Calculated properties

DFT (r2SCAN) run on BaZnIn in #187 finished: resistivity–mean free path product along the worst axis = 52.0 ×10⁻¹⁶ Ω m²
r2SCAN+rVV10 run on RbKNaAs in #164 finished: enthalpy of formation = -0.50 eV atom⁻¹
DFT (r2SCAN) run on BaZnGa₂ in #166 finished: Fermi-level DOS projected onto Ba 5d orbitals (per eV per Ba atom) = 0.82, Fermi-level DOS projected onto Zn 3d orbitals (per eV per Zn atom) = 0.010, Fermi-level DOS projected onto Ga 4s orbitals (per eV per Ga atom) = 0.027, Fermi-level DOS projected onto Ga 4p orbitals (per eV per Ga atom) = 0.39
r2SCAN+rVV10 run on InGeF₃ in #11 finished: energy above hull (E_hull) = 207 meV/atom, E_coh per atom = 3.94 eV atom⁻¹, density = 4.48 g/cm3
DFT (r2SCAN) run on Cu5InSi in P4/mmm finished: enthalpy of formation = 0.02 eV atom⁻¹
DFT (r2SCAN) run on Na₂PO₂N in #36 finished: electron band mass = 0.52 m0
DFT (r2SCAN) run on BaAg4In in F-43m finished: average Bader volume of Ba = 24.4 Å³, average Bader volume of Ag = 21.1 Å³, average Bader volume of In = 27.2 Å³
r2SCAN+U run on LaTiF₆ in #71 finished: shortest Ti–F bond length = 1.97 Å, shortest La–F bond length = 2.32 Å
r2SCAN+U run on Rb₂ZnPu₃O₁₂ in #2 finished: total spin magnetization with SOC = 1.88 μB per formula unit
DFT (r2SCAN) run on CsIn3O5 in Pnma finished: me* along b = 0.28 m0, electron m* (∥ c) = 0.28 m0, me* along a = 0.32 m0
DFT (r2SCAN) run on Ba₂Pd₅In₄ in #69 finished: CIE L* = 80, CIE a* = -1, CIELAB yellow-blue coordinate b* = 14, chroma in the CIE L*a*b* colour space = 14
r2SCAN+U run on Mn₃Sn₃Te₂O₁₆ in #8 finished: total spin magnetization with SOC = 5.00 μB per formula unit
r2SCAN+rVV10 run on Ca2GaBiAs in P21/m finished: 450 nm reflectance = 38 %, 550 nm reflectance = 35 %, 633 nm reflectance = 38 %, 650 nm reflectance = 39 %
DFT (r2SCAN) run on CaNiIn₄ in #51 finished: optical dielectric constant (real part, 633 nm) = -14, Im(ε) at 633 nm = 28
r2SCAN + SOC run on Cs₄KI₅ in #139 finished: spin splitting ΔEVB = 0.00 meV, valence-band spin-splitting constant = 0.00 eV Å, CB spin splitting = 0.00 meV, linear spin-splitting coefficient of the conduction band = 0.00 eV Å
DFT (r2SCAN) run on Y₂CoIn₈ in #123 finished: atomic volume = 22.9 Å3/atom